Simulation summary

Formula & System & Theory & Remark & Energy of solution of germanium from rutile GeO$_{2}$, forming monoclinic HfO$_{2}$ [eV per Ge] \\
\hline
substrate-free Hf$_{0.5}$Zr$_{0.5}$O$_{2}$ film with a thickness of 6 cation layers, cut parallel to the (001) plane of the polar Pca21 crystal & polar axis c, Hf and Zr in alternate planes, 1×2 cell, with 2 × (OH⁻ added on the positive face and H⁺ added on the negative face), doped with 1 Ge for Hf per 53 Å² cell, dopants in the middle layers & LDA on r2SCAN+rVV10 geometries & not checked against measurements & 0.774 \\